First-principles data

According to r2SCAN, NaBeH3 (P21/c, No. 14) has an avg. Bader vol. (Na) of 9.9 Å3, an avg. Bader vol. (Be) of 2.1 Å3 and an avg. Bader vol. (H) of 13.9 Å3.
According to r2SCAN, ScAg2Zn10 (Fmmm, No. 69) has a ⟨q_Bader⟩(Sc) of 1.54 e, a ⟨q_Bader⟩(Ag) of -0.44 e and a ⟨q_Bader⟩(Zn) of -0.07 e.
At the r2SCAN+U level, PbPuV2O8 (C2/m, No. 12) shows an E above hull of 28 meV/atom and a density ρ of 5.76 g cm⁻³.
At the r2SCAN level, TmIr3B2 (P6/mmm, No. 191) shows an avg. Bader vol. (Tm) of 13.7 Å3, an avg. Bader vol. (Ir) of 17.2 Å3 and an avg. Bader vol. (B) of 6.9 Å3.
At the r2SCAN+rVV10 level, CuIn6Sb2 (P-62m) shows an atomic volume of 25.1 Å^3/atom.
At the r2SCAN+rVV10 shifted to the HSE06 gap level, K2Zn3Cl8 (C2/m) shows a refractive index at 589 nm at 48° to the c axis of 1.67, a refractive index at 589 nm for light polarized along b of 1.69 and a 589 nm refractive index along an indicatrix axis inclined at 23° to a of 1.73.
According to r2SCAN+rVV10, C3H9Cl2PPt (P21/c, No. 14) has a formation energy of -0.38 eV atom⁻¹.
At the r2SCAN+U level, CsCeCr2O8 (C2/m, No. 12) shows a m(Ce) of 0.95 Bohr magnetons.
According to r2SCAN, BaMgB2O5 (P21/c) has a bulk modulus K of 74 GPa.
According to r2SCAN, Zr6MoIn5 (P2/m, No. 10) has a R(450 nm) of 50 %, a R(550 nm) of 53 %, a R(633 nm) of 54 % and a R(650 nm) of 54 %.
According to r2SCAN, LiBa5GaN3F5 (Pnma) has a Ba 5p PDOS per atom integrated over occupied states of 5.9, a band center ε_5p − E_VBM of occupied Ba states of -12.55 eV, a Ga 4s PDOS per atom integrated over occupied states of 0.9, a band center ε_4s − E_VBM of occupied Ga states of -7.35 eV, a Ga 4p PDOS per atom integrated over occupied states of 1.3 and a band center ε_4p − E_VBM of occupied Ga states of -2.57 eV.
According to r2SCAN shifted to the HSE06 gap+SOC, LiPbI3 (P21/m, No. 11) has a n∞ of 2.30, an optical dielectric constant of 5.30, a n(589 nm) of 2.54, a Δn (long-wavelength limit) of 0.104, a Δn(589 nm) of 0.191 and an optical absorption edge at 1 μm⁻¹ (direct transitions only) of 2.57 eV.